Simulation summary

* Si-N cleavage reaction in the SiN_x wet etch by aqueous H2SO4 (model cluster SiF3-NHSiH3), 3 more waters included explicitly, 1 mol dm⁻³ etchant with its components already associated, proceeds associatively: LC-ωPBE-D3(BJ)/SMD//B3LYP-D4 (remark: this method missed its lab check; no saddle was found, so a constrained structure stands in for it) Gibbs energy of the third transition state relative to the separated reactants (Si-N breaks, 25 °C) 31.1 kJ/mol
* a-SiO2 with a surface OH coverage of 4.1 per nm², reaction [CHO2]* + Ru(EtCp)2 → EtCp* + [CHO2]Ru(EtCp) (Ru(EtCp)2 = bis(ethylcyclopentadienyl)ruthenium) at a full inhibitor layer of HCOOH (bound by HCOOH + OH* → CHO2* + H2O; 4.1 per nm²), less one molecule per cell,, 1.45 nm² supercell: HSE06-D3(BJ)//r2SCAN+rVV10 (remark: not checked against measurements; from a constrained structure, not a true saddle; one patch of a glass that a learned potential made; the constraint may raise the top; the slab has a lower form) transition-state energy (relative to the separated reactants) 2.85 eV, activation barrier (from the adsorbed state) 3.75 eV